{"compound": "CaRhNiSi2(100)", "space_group": "I-4m2", "system": "thickness t = 7.9 Å", "method": "DFT-r2SCAN", "density of states within about 0.2 eV of the Fermi level [states/eV per atom]": 0.642}
{"compound": "LaTaO4", "space_group": "Cmc21", "system": "Sb substituting for Ta, 1 in 4", "method": "DFT-HSE06", "lattice constant a [Å]": 3.942, "lattice constant b [Å]": 14.77, "lattice constant c [Å]": 5.628, "mean distance from the doped site to its 6 nearest neighbours [Å]": 1.975, "change in volume per atom [%]": -0.318}